Computed values

Calculations on an added nitrogen atom in amorphous WSi2 (mean over cells, at the most stable site) with r2SCAN (remark: a learned potential made the glass) yield a distance from N to the nearest host atom of 1.79 Å and a coordination number of N of 4.